Calculated properties

Calculations on Al₂NiMo (space group #225) (+3% equibiaxial strain in (001)) with DFT-HSE06 (remark: doubtful) yield a strain energy of 20.08 meV/atom. Calculations on FeSi-type RuSi (space group #198) ([001] axis strained uniaxially by -1.5%) with CHGNet 0.3.0 (machine-learned potential) yield a strain energy of -8.312 meV/atom and a uniaxial stress (+ tensile, − compressive) of -0.307 GPa. With EAM (force field), we obtain for CuAg₂Mg (space group #139) (-2.4% equibiaxial strain in (110)) a strain energy of 9.965 meV/atom and a ⟨σ_∥⟩ (tension positive) of -3.945 GPa. With AM05, we obtain for ordered Mg₀.₂₅Cd₀.₇₅S₀.₇₅Se₀.₂₅ (space group #156) ((0001)-plane biaxial strain: +2.4%, cell clamped out of plane) a strain energy of 10.59 meV/atom and a ⟨σ_∥⟩ (tension positive) of 2.734 GPa. Calculations on zinc-blende BP (space group #216) (strained +1.5% in shear between [001] and [110]) with GFN1-xTB (tight binding) yield a strain energy of 1.330 meV/atom and a stress in shear of 2.384 GPa. Calculations on ordered Mg₀.₂Hg₀.₈S₀.₂Te₀.₈ (space group #44) ([001] axis strained uniaxially by -1%) with DFT-PBEsol yield a strain energy of 0.198 meV/atom and a uniaxial stress (+ tensile, − compressive) of -0.196 GPa. Calculations on HgAg₂GeS₂Te₂ (space group #5) (-4.5% [010] uniaxial strain, lateral dimensions fixed) with DFT-PBEsol yield a strain energy of 9.123 meV/atom and a uniaxial stress (+ tensile, − compressive) of -2.421 GPa. With GFN1-xTB (tight binding), we obtain for Ga3AlPAs3 (space group Pmm2) (+1.5% uniaxial strain along [010]) a strain energy of 0.974 meV/atom and a uniaxial stress (+ tensile, − compressive) of 0.977 GPa. Calculations on ordered Cd₀.₈Zn₀.₂Se₀.₂Te₀.₈ (space group #119) (-2.25% equibiaxial strain in (001)) with Stillinger-Weber (force field) yield a strain energy of 7.245 meV/atom and a ⟨σ_∥⟩ (tension positive) of -1.639 GPa. With DFT-r2SCAN, we obtain for PdRuTi₄ (space group #123) (-3% equibiaxial strain in (001)) a strain energy of 23.32 meV/atom and a ⟨σ_∥⟩ (tension positive) of -7.005 GPa. With CHGNet 0.3.0 (machine-learned potential), we obtain for ordered Rb₀.₅Cs₀.₂₅K₀.₂₅AgS (space group #12) ((100)-plane biaxial strain: +2%, cell clamped out of plane) a strain energy of 5.531 meV/atom and a ⟨σ_∥⟩ (tension positive) of 1.485 GPa. With PET-OMAD-S (machine-learned potential), we obtain for ordered In₀.₂₅Al₀.₇₅As₀.₅Sb₀.₅ (space group #160) (-3% equibiaxial strain in (0001)) a strain energy of 18.28 meV/atom and a ⟨σ_∥⟩ (tension positive) of -3.687 GPa. Calculations on SnNi₃N (space group #221) (+3% equibiaxial strain in (111)) with MACE-MPA-0 (machine-learned potential) yield a strain energy of 10.49 meV/atom and a ⟨σ_∥⟩ (tension positive) of 4.917 GPa. Calculations on Ca2Al2Se5 (space group P-3m1) (+1.5% biaxial strain in the (0001) plane) with MACE-MPA-0+D3(BJ) (machine-learned potential) yield a strain energy of 3.030 meV/atom and a ⟨σ_∥⟩ (tension positive) of 1.227 GPa. Calculations on InCdPS (space group #160) ([0001] axis strained uniaxially by +1.2%) with DFT-PBEsol yield a strain energy of 0.803 meV/atom and a uniaxial stress (+ tensile, − compressive) of 1.080 GPa. With rVV10, we obtain for ordered In₀.₅Ga₀.₅S₀.₂₅Te₀.₇₅ (space group #156) (+3% equibiaxial strain in (0001)) a strain energy of 11.68 meV/atom and a ⟨σ_∥⟩ (tension positive) of 1.852 GPa. Calculations on ordered Mg₀.₅Zn₀.₅Te (space group #115) ([001] axis strained uniaxially by +2.4%) with DFT-r2SCAN yield a strain energy of 1.931 meV/atom and a uniaxial stress (+ tensile, − compressive) of 0.891 GPa. With PET-OMat-S (machine-learned potential), we obtain for ordered AlP₀.₇₅As₀.₂₅ (space group #115) ([100] axis strained uniaxially by -1.6%) a strain energy of 2.151 meV/atom and a uniaxial stress (+ tensile, − compressive) of -1.998 GPa. With rSCAN, we obtain for ScAlN2 (space group Pmmn) (+3% uniaxial strain along [100], other dimensions held) a strain energy of 13.81 meV/atom and a uniaxial stress (+ tensile, − compressive) of 14.65 GPa. With DFT-PBEsol, we obtain for ordered Sn₀.₅Ge₀.₅O₂ (space group #119) (-1.6% equibiaxial strain in (001)) a strain energy of 4.945 meV/atom and a ⟨σ_∥⟩ (tension positive) of -3.953 GPa. Calculations on ordered MgSe₀.₅Te₀.₅ (space group #166) (+1% [11̄00] uniaxial strain, lateral dimensions fixed) with optB88-vdW yield a strain energy of 0.749 meV/atom and a uniaxial stress (+ tensile, − compressive) of 0.969 GPa. With PET-OMAD-S (machine-learned potential), we obtain for β1-AlCu₃ (space group #225) ([001] axis strained uniaxially by -1%) a strain energy of 0.040 meV/atom and a uniaxial stress (+ tensile, − compressive) of -0.120 GPa. Calculations on Al₂ZnSe₄ (space group #111) ([110] axis strained uniaxially by -0.75%) with PBEsol+U yield a strain energy of 0.354 meV/atom and a uniaxial stress (+ tensile, − compressive) of -0.648 GPa. Calculations on wolframite-type WMgO₄ (space group #13) (+2% equibiaxial strain in (001)) with PET-OMAD-S (machine-learned potential) yield a strain energy of 6.315 meV/atom and a ⟨σ_∥⟩ (tension positive) of 4.424 GPa. With DFT-PBEsol, we obtain for MoNb₂O₈ (space group #1) (+1.6% equibiaxial strain in (001)) a strain energy of 4.431 meV/atom and a ⟨σ_∥⟩ (tension positive) of 3.024 GPa. Calculations on Pd₂ScMg₂ (space group #12) ([001] axis strained uniaxially by +0.8%) with PET-OMAD-S (machine-learned potential) yield a strain energy of 0.096 meV/atom and a uniaxial stress (+ tensile, − compressive) of 0.086 GPa. Calculations on TlY₂CsSe₄ (space group #187) ([0001] axis strained uniaxially by +1%) with MS-B86bl yield a strain energy of 0.517 meV/atom and a uniaxial stress (+ tensile, − compressive) of 0.535 GPa. With BEEF-vdW, we obtain for ordered SrSe₀.₈Te₀.₂ (space group #71) (+3.6% [001] uniaxial strain, lateral dimensions fixed) a strain energy of 8.455 meV/atom and a uniaxial stress (+ tensile, − compressive) of 2.250 GPa. Calculations on AlAgSe₂ (space group #156) ([11̄00] axis strained uniaxially by +1%) with DFT-PBEsol yield a strain energy of 0.488 meV/atom and a uniaxial stress (+ tensile, − compressive) of 0.769 GPa. With DFT-r2SCAN, we obtain for TlRb₂NaF₆ (space group #148) (-1.5% equibiaxial strain in (0001)) a strain energy of 1.550 meV/atom and a ⟨σ_∥⟩ (tension positive) of -1.001 GPa. With DFT-r2SCAN, we obtain for Zn₂ScSbO₆ (space group #146) ([0001] axis strained uniaxially by +3.6%) a strain energy of 9.099 meV/atom and a uniaxial stress (+ tensile, − compressive) of 7.367 GPa. With r2SCAN+D3(BJ), we obtain for beta-V₂O₅ (-2.4% equibiaxial strain in (001)) a strain energy of 11.45 meV/atom and a ⟨σ_∥⟩ (tension positive) of -6.839 GPa.